DFT results

DFT-PBEsol predicts that Hg2AlBi5 in Cm has a volume of 27.8 Å³ per atom.

PET-OMat-S (machine-learned potential) predicts that TiNi4Al5 in P4/mmm has a volume of 12.8 Å³ per atom.

DFT (LDA) predicts that N in P2_1 (remark: doubtful) has a volume of 16.9 Å³ per atom.

HSE06+D3(BJ) gives Hf2Zr2NbS10 in P3m1 (biaxial ε_∥ = +0.5%, (0001) plane) a density of states within about 0.4 eV of the Fermi level of 0.129 states/eV per atom.

r2SCAN+D3(BJ) predicts that HfZrTaS6 in R3 has a density of 5.591 g/cm³, a mean distance to the nearest neighbour of 2.488 Å, a lattice constant a of 6.129 Å, a lattice constant c of 17.61 Å and a mean distance from the S site to its 3 nearest neighbours of 2.520 Å.

PET-OMAD-S (machine-learned potential) gives Ti4O5 in I4/m (uniaxially strained by +2% along [001]) an energy relative to the unstrained cell of 5.154 meV/atom and a uniaxial stress, positive in tension of 8.183 GPa.

PBEsol+D3(BJ) gives C10H4Cl5NO2S in P-1 (remark: doubtful) a hole mass (harmonic mean over directions) of 4.879 m_e.

hybrid DFT (HSE06) predicts that CrS in P6_3/mmc (remark: not the ground state) has a calculated band gap of 0.00 eV.

N12-SX predicts that Sr2ZnAsSb in Cmc2_1 has a calculated band gap of 0.68 eV.

LAK gives PbSiGe2 in Pmm2 (biaxial ε_∥ = +1.5%, (001) plane) a density of states within about 0.2 eV of the Fermi level of 0.041 states/eV per atom.

SevenNet-0 (machine-learned potential) gives Ca2MnRh3 in R-3m a volume of 18.4 Å³ per atom.

DFT-PBEsol predicts that a two-dimensional structure of CuCl2 (uniaxial strain of +2.4% in the sheet plane, transverse to the shortest primitive vector, no Poisson relaxation) has an electron affinity of 6.35 eV.

DFT (r2SCAN) gives B2PSb in R3m a lattice constant a of 3.474 Å, a lattice constant c of 34.07 Å, a density of 4.878 g/cm³ and a mean distance to the nearest neighbour of 2.052 Å.

DFT-PBEsol gives V2MoNi in P4/mmm (P = 3 GPa) (remark: doubtful) a mean Fermi velocity of 2.471 10⁵ m/s.

rev-vdW-DF2 gives Mg2CdBr6 in C2/m an energy of formation of -1.54 eV per atom.

rVV10 gives CTe2 in Cmce (remark: without LO-TO splitting) a top optical phonon of 1032 cm⁻¹.

PET-OMat-S (machine-learned potential) gives NiAuCu3In in P3m1 (remark: without LO-TO splitting) a top optical phonon of 209 cm⁻¹.

MACE-MPA-0 (machine-learned potential) predicts that CdZn2O3 in P3m1 has a volume of 13.8 Å³ per atom.

DFT (r2SCAN) predicts that SrZn2Au2Al2 in R-3m has an elastic constant C33 of 81.72 GPa, an elastic constant C44 of 7.20 GPa, a Poisson's ratio (Hill average) of 0.394, a longitudinal speed of sound in a polycrystal of 3.494 km/s, a transverse speed of sound in a polycrystal of 1.459 km/s and an elastic Debye temperature of 179.3 K.

DFT-PBEsol gives GeSnSTe in I-4m2 a volume of 25.1 Å³ per atom.

SevenNet-0 (machine-learned potential) gives CaAu3Ni2 in P6/mmm (fixed BaAu3Ni2 cell) a shear modulus (Hill average) of 29.53 GPa, a Young's modulus (Hill average) of 79.73 GPa, an elastic constant C11 of 125.5 GPa, an elastic constant C12 of 63.78 GPa, an elastic constant C13 of 63.98 GPa and an elastic constant C33 of 170.4 GPa.

SCAN+rVV10 predicts that Pb2GeSiP4 in I-4 (remark: doubtful: it includes the strain energy of another functional's geometry) has an energy of formation of 0.05 eV per atom.

DFT (r2SCAN) gives Ti8ZnC4 in I4/m an energy of formation of -0.73 eV per atom.

DFT-PBEsol predicts that BaZrPbO5 in C2/c (biaxial ε_∥ = -1%, (100) plane) has a volume of 16.2 Å³ per atom.